DFT results

the gas-phase reaction Si5H12 → Si(SiH3)3 + SiH3 by a collision-limit estimate on ωB97M(2)//PBE0-D3(BJ) (remark: not checked against measurements) → log10 of an upper bound on the high-pressure rate constant in s⁻¹ (200 °C) -14.9, log10 of an upper bound on the high-pressure rate constant in s⁻¹ (300 °C) -9.0, log10 of an upper bound on the high-pressure rate constant in s⁻¹ (400 °C) -4.8
gas-phase reaction SnH3(hmds) → SnH3 + hmds, hmds: bis(trimethylsilyl)amido by a collision-limit estimate on PBE0-D3(BJ) (remark: not checked against measurements) → log10 of an upper bound on the high-pressure rate constant in s⁻¹ (200 °C) -16.0, log10 of an upper bound on the high-pressure rate constant in s⁻¹ (300 °C) -9.8, log10 of an upper bound on the high-pressure rate constant in s⁻¹ (400 °C) -5.5
gas-phase reaction Ti(C5Me5)(OH)3 → Ti(C5Me5)(OH)2 + OH by a collision-limit estimate on ωB97M(2)//PBE0-D3(BJ) (remark: not checked against measurements) → log10 of an upper bound on the high-pressure rate constant in s⁻¹ (200 °C) -27.1, log10 of an upper bound on the high-pressure rate constant in s⁻¹ (300 °C) -19.1, log10 of an upper bound on the high-pressure rate constant in s⁻¹ (400 °C) -13.5
gas-phase reaction SnH3(NEt2) → SnH3 + NEt2 by a collision-limit estimate on r²SCAN-D4//PBE0-D3(BJ) (remark: not checked against measurements) → log10 of an upper bound on the high-pressure rate constant in s⁻¹ (200 °C) -5.6, log10 of an upper bound on the high-pressure rate constant in s⁻¹ (300 °C) -1.5, log10 of an upper bound on the high-pressure rate constant in s⁻¹ (400 °C) 1.5